Simulation summary

Within HSE06 on r2SCAN geometries, an O atom (bonded to 1 In and 2 Ga; 2.93 Å from the defect) at an O vacancy holding one H (charge -1; as H on metal; the missing O was bonded to 1 In and 3 Zn; nearest metals Zn at 1.7 Å, Zn at 1.9 Å, Zn at 2.6 Å, In at 3.1 Å and Ga at 3.3 Å) in a-InGaZnO4 (remark: such values missed their lab check; a learned potential made the glass; metals trap two of the electrons, and in HSE06 such forms are almost never as stable as charge +1) is found to have a C_Q (e²qQ/h) of ¹⁷O of 5.92 MHz.
Within PBEsol ΔSCF on r2SCAN+rVV10 geometries, a C atom (in C2H6In; bonded to 3 H and In; one of 2 alike) of the adsorbed product of the step O-H* + InMe3 → O-InMe2* + CH4 on α-cristobalite SiO2 (101) with silanol number α_OH = 4.9 nm⁻² (single silanols) (surface concentration Γ = 0.61 nm⁻²) (remark: not checked against measurements; the product may have lower forms) is found to have a chemical shift ΔE_b of the C 1s core level relative to C with 3 H and one In as bonded neighbours in an isolated In(CH3)3 molecule of -0.05 eV.